Simulation summary

crystal	case	theory	remark	adsorption energy before reaction (negative if bound) [eV]	reaction energy (from the separated reactants to the product) [eV]
Si(111):Cl with one Cl per top Si	etch step (*Si)2SiCl2 + HCl(g) → (*Si)SiCl3 + *SiH (HCl breaking the Si-Si back bond; once the site has reacted with 1 HCl), 1.15 nm² cell	HSE06-D3(BJ)//r2SCAN+rVV10	not checked against measurements; includes the strain of a crowded layer	-0.17	0.24